crystal; symmetry; functional; remark; result; observed
Si3As4; #11; r2SCAN; -; net magnetic moment μ 0.00 μB/atom; -
NdTeF; #129; HSE06; 4f moments left out; net magnetic moment μ 0.00 μB/atom; -
BiPb3InHg(12-30) slab; #174; LDA; -; γ_surf 0.44 J/m^2; -
AlAsO4; #65; r2SCAN, Reuss's bound at 300 K; -; bulk modulus in the Reuss approximation at T = 300 K from the r2SCAN meta-GGA 211.8 GPa; AlAsO4 (trigonal, P3121): bulk modulus 36 GPa